Computed values

r2SCAN-D4//ωB97X-D3(BJ) predicts that the dissociative attachment of a free electron to HfFCl2 (gas phase, products HfFCl⁻ and Cl) (remark: not checked against measurements) has a thermochemical threshold at 0 K of 4.34 eV.